r2SCAN meta-GGA gives V2InN (space group No. 194) a V/N of 13.6 A^3/atom.
DFT-LDA gives KHgBi (space group I41md) an E_f of -0.26 eV per atom.
DFT (PBEsol) gives TiNi6Al (space group No. 123) a V/N of 11.1 A^3/atom.
r2SCAN meta-GGA gives NaLiTa2O6 (space group I4/mmm) an E_f of -2.89 eV per atom.
r2SCAN meta-GGA gives Be6B2O9 (space group No. 5) a calculated density of 3.10 g/cm³, an energy relative to competing phases of 45 meV per atom and a cohesive energy Ec of 6.39 eV per atom.
In the lab, ZnI2 (phase not stated) shows a density of 4.74 g/cm³ (hexagonal). r2SCAN+D4 predicts that ZnI2 (space group P63mc) has a calculated density of 4.88 g/cm³ and an energy relative to competing phases of 156 meV per atom.
RPBE predicts that AlBN2 (space group P21/c) (compare: mixture) has a RPBE equilibrium volume of 10.05 A^3/atom and an energy of formation E_f at the RPBE level of -1.012 eV per atom.
r2SCAN meta-GGA gives Mn5Ir2PtN (space group No. 123) a calculated density of 12.35 g/cm³, a cohesive energy Ec of 5.04 eV per atom and a density of states at the Fermi level of 0.545 per eV per atom.
HSE06 hybrid DFT gives TlBiSnS4 (space group No. 51) a theoretical Eg of 1.60 eV.
DFT (PBE) predicts that Li6NH3 (space group No. 148) has a net magnetic moment μ of 0.00 μB/atom.
r2SCAN meta-GGA predicts that MnCo2B3 (space group P212121) has a V/N of 7.9 A^3/atom.
When CoAs3 (Im-3) is measured, the density is 6.82 g/cm³ (skutterudite, 298 K, X-ray density). DFT (PBE) gives skutterudite CoAs3 (space group Im-3) a calculated density of 6.68 g/cm³, an energy relative to competing phases of -62 meV per atom, a cohesive energy Ec of 3.78 eV per atom and a density of states at the Fermi level of 0.00 per eV per atom.